Calculated properties

LaAt3 (space group Cmcm) | r²SCAN+D3(BJ) | ΔH_f -1.81 eV atom⁻¹
Lu2Si2O7 (space group P21/c) | SevenNet-l3i5 (machine-learned potential) | ΔH_f -3.27 eV atom⁻¹
PtIn5 (space group I4/mcm, tetragonal) | PET-OMat-S (machine-learned potential) | ΔH_f -0.20 eV atom⁻¹
Fe2Rh3Cu (space group P-3m1, trigonal) | hybrid DFT (HSE06) (remark: doubtful: it includes the strain energy of another functional's geometry) | ΔH_f -0.38 eV atom⁻¹
SrGaSb (space group Pnma, orthorhombic) | vdW-DF2 (remark: doubtful: it includes the strain energy of another functional's geometry) | ΔH_f -0.68 eV atom⁻¹
α-quartz GeO2 | DFT (PBEsol) | ΔH_f -1.63 eV atom⁻¹ [measured: formation enthalpy = -537.6 kJ/mol (hexagonal)]
ordered PdNiSn0.25Ge0.75 (space group Fmm2, orthorhombic) | DFT (PBEsol) | ΔH_f -0.45 eV atom⁻¹
BaCaSnP2 (space group Cmc21, orthorhombic) | hybrid DFT (HSE06) | ΔH_f -0.91 eV atom⁻¹
V3CoNi2Si3 (space group P3m1, trigonal) | DFT (LDA) (remark: doubtful: it includes the strain energy of another functional's geometry) | ΔH_f -0.09 eV atom⁻¹
Ag3In (space group Pmmn, orthorhombic) | PET-OMat-S (machine-learned potential) | ΔH_f -0.06 eV atom⁻¹
ordered SnSTe0.5Se0.5 (space group Pmc21, orthorhombic) | DFT (LDA) | ΔH_f -0.34 eV atom⁻¹
Sr2Mg2Ag3AuZn2 (space group C2, monoclinic) | optB88-vdW (remark: doubtful: it includes the strain energy of another functional's geometry) | ΔH_f -0.37 eV atom⁻¹
Co5Ni (space group P-62m, hexagonal) | BEEF-vdW (remark: doubtful: it includes the strain energy of another functional's geometry) | ΔH_f 0.00 eV atom⁻¹
ordered Ta1.5Nb0.5Ru3 (space group Amm2, orthorhombic) | DFT (PBEsol) | ΔH_f -0.18 eV atom⁻¹
Na4Zn2TiSnS2Se6 (space group Cm) | DFT (r2SCAN) | ΔH_f -1.03 eV atom⁻¹
Cr2Hf2C3 (space group C2/m, monoclinic) | DFT (PBEsol) | ΔH_f -0.62 eV atom⁻¹
SnPbCd2Br4I4 (space group P-1, triclinic) | rev-vdW-DF2 (remark: doubtful: it includes the strain energy of another functional's geometry) | ΔH_f -0.97 eV atom⁻¹
NbNi4P2 (space group P42/mnm, tetragonal) | SOGGA (remark: doubtful: it includes the strain energy of another functional's geometry) | ΔH_f -0.76 eV atom⁻¹
TaNbMoMn (space group P4mm, tetragonal) | WC (remark: doubtful: it includes the strain energy of another functional's geometry) | ΔH_f -0.14 eV atom⁻¹
ordered Hf0.5Ti0.5SSe (space group Pm, monoclinic), 2D form, 1 layer | r²SCAN+D3(BJ) | ΔH_f -1.49 eV atom⁻¹
PtAgCu2 (space group I4/mmm, tetragonal) | DFT (PBEsol) | ΔH_f -0.04 eV atom⁻¹
Pd2CuIn (space group I4/mmm, tetragonal) | optB88-vdW (remark: doubtful: it includes the strain energy of another functional's geometry) | ΔH_f -0.35 eV atom⁻¹
Cu3Ru3Nb2 (space group P-3m1, trigonal) | DFT (PBEsol) | ΔH_f -0.09 eV atom⁻¹
Pb3SeTe2 (space group C2/c, monoclinic) | r²SCAN+rVV10 (remark: doubtful: it includes the strain energy of another functional's geometry) | ΔH_f -0.55 eV atom⁻¹